crystal & symmetry & system & functional & remark & substitution energy [eV] \\
\hline
Ga4N3P & Pm & C substituting for N (site 3 of 3), 1 in 12 & DFT (PBEsol) & - & 2.01 \\
monoclinic SnHgAg2S2Se2 & C2 & Cl at the Se position, site fraction 1/8 & hybrid DFT (HSE06) & doubtful: it includes the strain energy of another functional's geometry & 0.23 \\
orthorhombic Ga4As3Sb & Pmm2 & Se at the As position (site 1 of 2), site fraction 1/12 & DFT (r2SCAN) & doubtful & 0.55 \\
Hf3VIr12 & P4/mmm & Au substituting for Ir (site 2 of 5), 1 in 24 & DFT (PBEsol) & - & 1.20 \\